First-principles data

According to r2SCAN on r2SCAN+rVV10 geometries, a surface Ru atom (bonded to 9 Ru, and to C of the adsorbate; 1.2 Å below the adsorbate-free surface's top heavy atom) beside the adsorbed product of the step Pt(MeCp)Me3 → C9H15Pt* + H* (Pt(MeCp)Me3 dissociates at a C-H bond of the ring's methyl) on O(2×2)/Ru(0001) surface with hcp-site O at 1/4 ML coverage (coverage 0.99 per nm²) (remark: the product may have lower forms) has a ground-state Bader charge of Ru of 0.07 e and a Ru Bader charge (core-hole state, incl. hole charge) of -0.21 e. At the PBEsol level, Ti on Co's site in Co in Fm-3m shows a local magnetic moment on the solute atom of -0.5 μ_B and a difference in total spin moment between the defective and perfect supercells, M(defect) − M(perfect) of -4.9 μ_B. According to optB88-vdW//rev-vdW-DF2, the reaction SiN(CH3)2* → N(CH3)2* + Si* on Mo(321) (remark: not checked against measurements) has an energy change of the surface reaction, each species adsorbed on its own of -0.85 eV. At the ωB97M-V//ωB97X-D3(BJ) level, the gas-phase dissociation Al(O2CH)3⁻ (rearranged) → Al(O2CH)2⁻ (rearranged) + O2CH (remark: not checked against measurements; the ion is at best metastable) shows a ΔE_diss(0 K) of 4.34 eV. According to r2SCAN-D4//ωB97X-D3(BJ), the gas-phase dissociative electron attachment e⁻ + HfH(NMe2)3 → Hf(NMe2)3 + H⁻ (remark: not checked against measurements) has a thermochemical threshold at 0 K of 2.76 eV. At the RPBE-D3//r2SCAN+rVV10 level, benzene adsorbed on β-Si3N4(0001) with 6.0 F and 6.0 NH per nm² (coverage 0.67 per nm², intact) (remark: not checked against measurements) shows an adsorption energy (negative if bound) of -0.41 eV. According to LAK on r2SCAN geometries, an O atom (neighbours Zn at 1.89 Å (which has 4 O), Zn at 1.89 Å (3 O), Zn at 1.91 Å (4 O); 3.76 Å from the defect) at an O vacancy (charge +1; the missing O was bonded to 4 Zn; nearest metals Zn at 1.6 Å, Zn at 2.1 Å, Zn at 2.7 Å, Zn at 2.7 Å and Ga at 3.2 Å) in amorphous Ga-Zn-O with Ga:Zn = 1:5 (remark: not checked against measurements; a learned potential made the glass; this form is never the stable one in HSE06) has a ¹⁷O a_iso of -27.2 MHz, a principal ¹⁷O HFCC (smallest in magnitude) of -19.9 MHz, a principal value of A(¹⁷O) with the second-largest magnitude of -20.2 MHz and a ¹⁷O hyperfine coupling Azz (largest-magnitude principal value) of -41.5 MHz. According to detailed balance with unit sticking on rev-vdW-DF2, atomic Zn adsorbed on Ni(111) (remark: this method missed its lab check on binding energies) has a common logarithm of the desorption rate coefficient k_des in s⁻¹ at 200 °C of -1.9, a common logarithm of the desorption rate coefficient k_des in s⁻¹ at 300 °C of 0.8 and a common logarithm of the desorption rate coefficient k_des in s⁻¹ at 400 °C of 2.7. At the ωB97M-V//ωB97X-D3(BJ) level, gaseous W(PF3) (name: (trifluorophosphine)tungsten) (remark: a ground state's spin is unsure) shows an E(cation//cation) − E(cation//neutral) of -0.52 eV and a negative-ion energy change on relaxing from the neutral's geometry of -0.13 eV. According to r2SCAN ΔSCF on r2SCAN+rVV10 geometries, a Cl atom (bonded to In; one of 2 alike) of intact adsorbed InCl3 on amorphous SiO2 with 4.1 OH per nm² (coverage 0.69 per nm²) (remark: not checked against measurements; one small patch, and a learned potential made the glass; the surface is metastable, as it has a lower form) has a Cl 2p3/2 BE shift (reference: Cl attached to In in InCl3 vapor) of -1.26 eV, a Cl 2p3/2 CLS in the initial-state approximation, relative to Cl bonded to In in isolated InCl3 molecules of -0.73 eV and a final-state effect on the Cl 2p3/2 core-electron binding energy shift from Cl bonded to In in gaseous InCl3 of -0.53 eV. At the r2SCAN+rVV10 level, a surface Ni atom (bonded to 6 Al and 4 Ni, and to 2 C of the adsorbate; level with the adsorbate-free surface's top heavy atom) beside intact adsorbed hexafluoroacetylacetone (enol) on pristine NiAl(110) (coverage 1.08 per nm²) shows a min. Ni-Al bond distance of 2.33 Å, a maximum bond distance r_max(Ni–Al) of 2.91 Å, a minimum bond distance r_min(Ni–Ni) of 2.75 Å, a largest bond length d(Ni–Ni) of 3.01 Å, a minimum substrate–adsorbate bond length d(Ni–C) of 2.00 Å and a longest Ni–C bond length to the adsorbate of 2.07 Å. At the r2SCAN with HSE06 band edges level, Ni on Ti's site in anatase TiO2 in I41/amd (remark: less sure for a partly filled d or f shell; the host's gap is unsure; this method missed its lab check) shows a transition level ε(−/2−) measured from the VBM of 1.93 eV and a transition level ε(−/2−) measured down from the CBM of 1.70 eV.